{"compound": "MgTeO4", "space_group": "Cmmm", "method": "r2SCAN + spin-orbit coupling", "spin-splitting energy ΔE (VB) [meV]": 0.00, "linear spin-splitting coefficient for holes [eV Å]": 0.00, "conduction band spin-splitting energy [meV]": 0.00, "conduction-band spin-splitting coefficient α [eV Å]": 0.00}
{"compound": "triclinic C12H15Br3", "space_group": "P-1, No. 2", "method": "r2SCAN + spin-orbit coupling", "spin-splitting energy ΔE (VB) [meV]": 0.00, "linear spin-splitting coefficient for holes [eV Å]": 0.00, "conduction band spin-splitting energy [meV]": 0.00, "conduction-band spin-splitting coefficient α [eV Å]": 0.00}
{"compound": "orthorhombic Rb2KNpO5", "space_group": "Immm, No. 71", "method": "r2SCAN + spin-orbit coupling", "spin-splitting energy ΔE (VB) [meV]": 0.00, "linear spin-splitting coefficient for holes [eV Å]": 0.00, "conduction band spin-splitting energy [meV]": 0.00, "conduction-band spin-splitting coefficient α [eV Å]": 0.00}
{"compound": "triclinic Ca4HfN4", "space_group": "P-1, No. 2", "method": "r2SCAN + spin-orbit coupling", "spin-splitting energy ΔE (VB) [meV]": 0.00, "linear spin-splitting coefficient for holes [eV Å]": 0.00, "conduction band spin-splitting energy [meV]": 0.00, "conduction-band spin-splitting coefficient α [eV Å]": 0.00}